Simulation summary

Compound; Functional; Remark; Reaction enthalpy at 298 K [kJ/mol]
gas-phase conversion of W(OH)₂Cl₄ to W(OH)₃Cl₃ via protonolysis by H₂O with release of HCl; CCSD(T)//ωB97X-D3(BJ); the same calculation in ωB97M-V missed its lab check on transition metals' reaction enthalpies; -10.9